Q: What does DFT-r2SCAN give for Al$_2$Sr (#141) (fixed SrZn$_2$ cell)?
A: The mean nearest-neighbour distance is 2.816 Å and the ⟨d⟩ from the Al site to its 3 NNs is 2.552 Å.

Task: estimate the DFT-r2SCAN result for PbTe (#136) (fixed HgTe cell).
Answer: mean nearest-neighbour distance 2.812 Å and ⟨d⟩ from the Pb site to its 4 NNs 2.893 Å

Task: estimate the DFT-HSE06 result for delafossite CuInO2 (R-3m) (+2.4% shear strain between [11-20] and [1-100]).
Answer: mean nearest-neighbour distance 1.921 Å, shortest center-to-vertex distance in the O coordination polyhedron 1.838 Å and largest O–ligand distance in the first coordination shell 1.838 Å

Q: What does r2SCAN+D3(BJ) give for Ti$_3$S$_4$Se$_2$ (#156) (fixed Hf$_3$S$_4$Se$_2$ cell)?
A: The mean nearest-neighbour distance is 2.501 Å and the ⟨d⟩ from the Ti site to its 6 NNs is 2.518 Å.

Task: estimate the DFT-r2SCAN result for Pb$_4$GeSn$_3$ (#35) (uniaxially strained by +3.6% along [001], zero transverse strain).
Answer: mean nearest-neighbour distance 2.837 Å, shortest center-to-vertex distance in the Pb coordination polyhedron 2.824 Å and largest Pb–ligand distance in the first coordination shell 3.019 Å

Q: What does DFT-r2SCAN give for Au$_3$SeF$_2$ (#71) (remark: doubtful: two programs disagree under PBEsol)?
A: The mean nearest-neighbour distance is 2.320 Å.

Task: estimate the DFT-r2SCAN result for MgBaOS (#186) (fixed BaCdOS cell).
Answer: mean nearest-neighbour distance 2.247 Å and average distance from the Mg site to its first coordination shell 1.910 Å

Task: estimate the DFT-r2SCAN result for FeB-type TiSi ((001) in-plane biaxial strain of +1%, no out-of-plane cell relaxation).
Answer: mean nearest-neighbour distance 2.489 Å, shortest center-to-vertex distance in the Si coordination polyhedron 2.406 Å and largest Si–ligand distance in the first coordination shell 2.767 Å

Task: estimate the DFT-r2SCAN result for Ba$_3$GeSn$_2$O$_9$ (#164) (fixed Ba$_3$PbSn$_2$O$_9$ cell).
Answer: mean nearest-neighbour distance 2.227 Å and ⟨d⟩ from the Ge site to its 6 NNs 2.005 Å

Task: estimate the DFT-r2SCAN result for Rb2SrCd2S4 (C2/m) (+2% biaxial strain in the (001) plane, other dimensions held).
Answer: mean nearest-neighbour distance 2.800 Å, shortest center-to-vertex distance in the Rb coordination polyhedron 3.529 Å and largest Rb–ligand distance in the first coordination shell 4.352 Å

Task: estimate the DFT-HSE06 result for Al$_5$GaSbAs$_5$ (#156) ((0001) in-plane biaxial strain of -4.5%, no out-of-plane cell relaxation).
Answer: mean nearest-neighbour distance 2.408 Å, shortest center-to-vertex distance in the Ga coordination polyhedron 2.400 Å and largest Ga–ligand distance in the first coordination shell 2.420 Å

Task: estimate the DFT-r2SCAN result for MgCoRuTa (#216) (fixed TaRuCoZn cell).
Answer: mean nearest-neighbour distance 2.603 Å and ⟨d⟩ from the Mg site to its 8 NNs 2.603 Å

Task: estimate the r2SCAN+rVV10 result for ZrIn$_2$F$_6$ (#164) ((0001) in-plane biaxial strain of -3.6%, no out-of-plane cell relaxation).
Answer: mean nearest-neighbour distance 2.125 Å, shortest center-to-vertex distance in the In coordination polyhedron 2.515 Å and largest In–ligand distance in the first coordination shell 2.515 Å

Task: estimate the DFT-r2SCAN result for CuSr$_2$O$_3$ (#71) (uniaxially strained by +2% along [001], zero transverse strain).
Answer: mean nearest-neighbour distance 2.167 Å, shortest center-to-vertex distance in the Cu coordination polyhedron 1.964 Å and largest Cu–ligand distance in the first coordination shell 1.965 Å

Q: What does DFT-PBEsol give for PbSrF$_6$ (#148)?
A: The mean nearest-neighbour distance is 2.117 Å and the ⟨d⟩ from the Pb site to its 6 NNs is 2.077 Å.

Task: estimate the DFT-r2SCAN result for SnGe$_4$ (#160) (uniaxially strained by +1.6% along [0001], zero transverse strain).
Answer: mean nearest-neighbour distance 2.524 Å, shortest center-to-vertex distance in the Sn coordination polyhedron 2.596 Å and largest Sn–ligand distance in the first coordination shell 2.685 Å

Q: What does DFT-r2SCAN give for Ga$_2$InScN$_4$ (#12) (fixed ScInAl$_2$N$_4$ cell)?
A: The mean nearest-neighbour distance is 2.124 Å and the ⟨d⟩ from the Ga site to its 6 NNs is 2.109 Å.

Task: estimate the DFT-r2SCAN result for Sr2Y (R-3m) (on the lattice of Sr2Ca).
Answer: mean nearest-neighbour distance 4.025 Å and ⟨d⟩ from the Y site to its 12 NNs 4.103 Å

Q: What does DFT-r2SCAN give for Au$_2$TaMg (#139) (fixed MgTaIr$_2$ cell)?
A: The mean nearest-neighbour distance is 2.728 Å and the ⟨d⟩ from the Au site to its 12 NNs is 2.812 Å.

Task: estimate the DFT-r2SCAN result for NbZrSiC (#186) (fixed ZrNbAlC cell).
Answer: mean nearest-neighbour distance 2.403 Å and ⟨d⟩ from the Si site to its 12 NNs 3.054 Å

Q: What does DFT-r2SCAN give for L12 SnPt$_3$ ((001) in-plane biaxial strain of +2%, no out-of-plane cell relaxation)?
A: The mean nearest-neighbour distance is 2.875 Å, the shortest center-to-vertex distance in the Pt coordination polyhedron is 2.875 Å and the largest Pt–ligand distance in the first coordination shell is 2.903 Å.

Q: What does DFT-r2SCAN give for K$_2$RbCsBr$_4$ (#10) (fixed CsRbK$_2$Cl$_4$ cell)?
A: The mean nearest-neighbour distance is 3.211 Å and the ⟨d⟩ from the Br site to its 6 NNs is 3.281 Å.

Task: estimate the r2SCAN+D3(BJ) result for Zr$_2$HfS$_2$Se$_2$Te$_2$ (#8) ((001) in-plane biaxial strain of +2.4%, no out-of-plane cell relaxation).
Answer: mean nearest-neighbour distance 2.665 Å, shortest center-to-vertex distance in the S coordination polyhedron 2.499 Å and largest S–ligand distance in the first coordination shell 2.601 Å

Task: estimate the DFT-r2SCAN result for Sn$_3$Co$_2$Mn (#65) ((100) in-plane biaxial strain of +2%, no out-of-plane cell relaxation).
Answer: mean nearest-neighbour distance 2.662 Å, shortest center-to-vertex distance in the Sn coordination polyhedron 2.644 Å and largest Sn–ligand distance in the first coordination shell 3.203 Å

Q: What does DFT-PBEsol give for MoV$_3$Si$_2$Ge$_2$ (#25) (fixed Ti$_3$MoSi$_2$Ge$_2$ cell)?
A: The mean nearest-neighbour distance is 2.621 Å and the ⟨d⟩ from the V site to its 12 NNs is 2.781 Å.

Q: What does DFT-r2SCAN give for CuLuSe$_2$ (#62) (fixed ScCuSe$_2$ cell)?
A: The mean nearest-neighbour distance is 2.460 Å and the ⟨d⟩ from the Lu site to its 9 NNs is 2.917 Å.

Task: estimate the DFT-r2SCAN result for AlGa$_2$NP$_2$ (#119) (uniaxially strained by +3% along [001], zero transverse strain).
Answer: mean nearest-neighbour distance 2.216 Å, shortest center-to-vertex distance in the P coordination polyhedron 2.335 Å and largest P–ligand distance in the first coordination shell 2.339 Å

Task: estimate the DFT-r2SCAN result for B1 SrO (+2.4% [001]/[110] shear strain).
Answer: mean nearest-neighbour distance 2.585 Å, shortest center-to-vertex distance in the Sr coordination polyhedron 2.585 Å and largest Sr–ligand distance in the first coordination shell 2.585 Å

Task: estimate the DFT-PBEsol result for AgYSe$_2$ (#10) (fixed YAgS$_2$ cell).
Answer: mean nearest-neighbour distance 2.578 Å and ⟨d⟩ from the Se site to its 5 NNs 2.689 Å

Task: estimate the DFT-r2SCAN result for AlGaCdSe$_3$Te (#1) (fixed CdInAlSe$_3$Te cell).
Answer: mean nearest-neighbour distance 2.500 Å and ⟨d⟩ from the Ga site to its 4 NNs 2.503 Å

Task: estimate the r2SCAN+D3(BJ) result for V$_2$WS$_5$Te (#8) (fixed WMo$_2$S$_5$Te cell).
Answer: mean nearest-neighbour distance 2.389 Å and ⟨d⟩ from the V site to its 6 NNs 2.410 Å

Q: What does DFT-r2SCAN give for TlAgSe$_2$ (#122) (fixed AgInSe$_2$ cell)?
A: The mean nearest-neighbour distance is 2.618 Å and the ⟨d⟩ from the Tl site to its 4 NNs is 2.664 Å.